DFT results

With DFT (r2SCAN), we obtain for K2NaAs7 [Cc] a density of 3.33 g/cm³ and a cohesive energy of 2.69 eV/atom.
Calculations on Ba2EuO3 [R-3m] with r²SCAN+rVV10 (remark: the magnetic order is undecided) yield a net magnetic moment of 0.00 μB per atom.